Calculated properties

Task: estimate the HSE06 on r2SCAN+rVV10 geometries result for a complex of substitutional manganese on the titanium site and one oxygen vacancy at a (100) 180° domain wall in tetragonal BaTiO3 (biaxially clamped to SrTiO3 along a and b, one defect of charge 0 per 65 Å² of wall, on sites (0.5, 0.5, 0.5) and (0.5, 0.5, 0) of the nonpolar prototype cell, wall translated as a flat plane) (remark: not checked against measurements; may not be converged with the cell's length).
Answer: total barrier to moving the same area of domain wall with no defect present 0.435 eV

Q: What does PBEsol on r2SCAN+rVV10 geometries give for a vacancy of O at the 180° domain wall on (010) in polar orthorhombic (Pca21) Hf0.5Zr0.5O2 (with the tetragonal pattern kept and the polar layers in register, cations ordered in planes that alternate along c, at -1% biaxial strain across the polar axis, charge 0, defect at (0.25, 0.75, 0.25) of the non-polar parent's cell, 3-fold O site, one defect per 53 Å² of wall, wall moving with oxygen staying in its cation tetrahedron) (remark: not checked against measurements)?
A: The total barrier to moving the same area of domain wall with no defect present is 0.080 eV.

Task: estimate the r2SCAN on r2SCAN+rVV10 geometries result for N dopant on the O site at the 180° (010) domain wall in orthorhombic Pca2_1 HfO2 (with the tetragonal pattern reversed and the polar layers in register, which is locally Pbca, at -2% biaxial strain across the polar axis, charge -1, defect at (0.25, 0.75, 0.25) of the non-polar parent's cell, 3-fold O site, one defect per 52 Å² of wall, wall moving with oxygen crossing the cation plane) (remark: not checked against measurements).
Answer: total barrier to moving the same area of domain wall with no defect present 0.758 eV

Task: estimate the r2SCAN on r2SCAN+rVV10 geometries result for Gd dopant on the Zr site at the 180° (100) domain wall in orthorhombic Pca2_1 ZrO2 (tetragonal order retained and polar layers in registry across the DW, defect charge -1, site (0, 0, 0) of the nonpolar reference cell, 1 defect/51 Å² of DW, DW propagation by intra-tetrahedral O displacement) (remark: not checked against measurements; depends on the cell's width).
Answer: total barrier to moving the same area of domain wall with no defect present 0.182 eV

Q: What does LDA on r2SCAN+rVV10 geometries give for Al dopant on the Zr site at the 180° (100) domain wall in orthorhombic Pca2_1 ZrO2 (tetragonal order retained and polar layers in registry across the DW, defect charge -1, site (0, 0, 0) of the nonpolar reference cell, 1 defect/51 Å² of DW, DW propagation by intra-tetrahedral O displacement) (remark: not checked against measurements; depends on the cell's width)?
A: The total barrier to moving the same area of domain wall with no defect present is 0.186 eV.

Q: What does r2SCAN on r2SCAN+rVV10 geometries give for gadolinium substituted for hafnium at the head-to-tail 90° domain wall on the (011) plane of Hf0.5Zr0.5O2 (space group Pca2_1) (a twin that exchanges b and c, by the operation (a,c,b), cations ordered in planes that alternate along a, charge -1, defect at (0, 0, 0) of the non-polar parent's cell, one defect per 75 Å² of wall, wall moving with oxygen staying in its cation tetrahedron) (remark: not checked against measurements)?
A: The total barrier to moving the same area of domain wall with no defect present is 0.054 eV.

Task: estimate the LDA on r2SCAN+rVV10 geometries result for a vacancy of O at the head-to-tail 90° domain wall on (011) in polar orthorhombic (Pca21) HfO2 (a twin that exchanges b and c, by the operation (a,c,b), charge 0, defect at (0.25, 0.75, 0.25) of the non-polar parent's cell, O site 3-fold in one domain and 4-fold in the other, one defect per 74 Å² of wall, wall moving with oxygen staying in its cation tetrahedron) (remark: not checked against measurements).
Answer: total barrier to moving the same area of domain wall with no defect present 0.088 eV

Task: estimate the PBEsol on r2SCAN+rVV10 geometries result for Zn_Al substitutional defect at the 180° DW on (10-10) in wz-AlN (IDB* (zigzag) domain wall, total defect charge q = -1, one per 185 Å² of wall area, no bowing or kinks during wall motion) (remark: not checked against measurements).
Answer: total barrier to moving the same area of domain wall with no defect present 5.594 eV